We ran r²SCAN+rVV10 on Mo(NMe2)4 adsorbed on amorphous Si3N4 with 4.3 NH2 and 4.3 NH per nm² (coverage 0.86 per nm², intact) (remark: partly dissociated, with a bond stretched by over 18%; one small patch, and a learned potential made the glass; the surface is metastable, as it has a lower form; a bond of the surface opens) and found that its net Bader charge of the adsorbate is -0.05 e and its adsorbate-induced shift of the vacuum level is -0.62 eV.
When O-precovered Rh(111) (6.0 O per nm²) with adsorbed CHCHCHC (in-plane cell area 1.01 nm²) is calculated with rev-vdW-DF2, the net Bader charge of the adsorbate is -0.14 e, the adsorption-induced work function change is -0.86 eV and the highest harmonic wavenumber of the adsorbate is 3054 cm-1.
When atomic F adsorbed on bare cubic TaN(100), distorted (coverage 0.65 per nm²) is calculated with r²SCAN+rVV10 (remark: distant slab atoms move, so it may depend on the cell's size; the thin slab distorts; the surface is metastable, as it has a lower form), the net Bader charge of the adsorbate is -0.71 e, the work function change upon adsorption is 0.27 eV and the adsorbate spin magnetic moment from Hirshfeld partitioning (absolute value) is 0.00 μB.
We ran rev-vdW-DF2 on CH₃C(CH)NC* on Ni(111) and found that its net Bader charge of the adsorbate is -0.72 e, its work function change upon adsorption at one adsorbate per 0.85 nm² is -0.58 eV and its highest harmonic wavenumber of the adsorbate is 3042 cm-1.
When CCHCHC(O)CHC adsorbed on Mo(110) is calculated with rev-vdW-DF2, the net Bader charge of the adsorbate is -2.64 e, the work function change upon adsorption at one adsorbate per 1.12 nm² is -0.31 eV and the highest harmonic wavenumber of the adsorbate is 3065 cm-1.
When NH₂ on clean β-Mo₂N(001) (intact molecule, surface coverage 0.69 nm^-2) is calculated with r²SCAN+rVV10 (remark: the surface is metastable, as it has a lower form), the net Bader charge of the adsorbate is -0.52 e, the work function change upon adsorption is -0.15 eV and the adsorbate spin magnetic moment from Hirshfeld partitioning (absolute value) is 0.00 μB.
We ran rev-vdW-DF2 on cyclo[C(CH2CH3)CH2CH2CHCH] adsorbed on Co/Si-terminated CoSi2(110) and found that its net Bader charge of the adsorbate is -0.66 e, its work function change upon adsorption at one adsorbate per 1.21 nm² is -0.72 eV and its highest harmonic wavenumber of the adsorbate is 3040 cm-1.
We ran rev-vdW-DF2 on cyclo[CH₂CH₂CHCHCH₂CHCHCH]* on Al-terminated θ-CuAl₂(001) and found that its net Bader charge of the adsorbate is -2.05 e, its work function change upon adsorption at one adsorbate per 1.46 nm² is -0.20 eV and its highest harmonic wavenumber of the adsorbate is 2991 cm-1.